formula  method  remark  result
monolayer In2Se3-tet stacked on monolayer Mo$_{0.5}$W$_{0.5}$Te$_{2}$  r2SCAN+rVV10  -  adhesion energy 14.52 meV/Å²; van der Waals gap 3.673 Å; interfacial dipole step ΔV 0.036 eV
P63/mmc V2AlC(0001) on R-3c InF3(0001)  r2SCAN+rVV10  -  shortest nearest-neighbour distance across the interface 1.90 Å; interface dipole barrier 0.01 eV
InGaAs$_{2}$ (110)/TaPd$_{2}$ interface  r2SCAN with HSE06 band edges  this method failed its lab check  Schottky barrier height for electrons -0.09 eV; Schottky barrier height for holes 0.61 eV
P21/m HfTe3(001) on Pm-3m RuAl(100)  r2SCAN+rVV10  -  work of separation W$_{sep}$ 3.24 J m⁻²; shortest nearest-neighbour distance across the interface 2.54 Å; contact potential difference Φ(HfTe$_{3}$) − Φ(RuAl) 0.28 eV
LuVO$_{4}$ (100) [I4$_{1}$/amd] covered by TiW (110) [Fd$\bar{3}$m] [bcc (110)]  r2SCAN+rVV10  this method failed a lab check: work of separation  work of separation W$_{sep}$ 2.34 J m⁻²
ZnAl$_{2}$O$_{4}$ (100) [Fd$\bar{3}$m] covered by PbTiO$_{3}$ (100) [P4mm]  r2SCAN+rVV10  -  shortest nearest-neighbour distance across the interface 1.84 Å; interface dipole barrier -1.63 eV
PdSb on Si(111)  r2SCAN with HSE06 band edges  this method failed its lab check  Schottky barrier height for electrons 0.54 eV; Schottky barrier height for holes 0.58 eV
As$_{2}$Se$_{3}$ (010) [P2$_{1}$/c]/HfS$_{3}$ (001) [P2$_{1}$/m] heterostructure  r2SCAN+rVV10 with HSE06 band edges  -  valence band offset ΔE$_{v}$ (positive if lower in HfS$_{3}$) 0.87 eV; conduction band offset ΔE$_{c}$ (positive if lower in HfS$_{3}$) 0.90 eV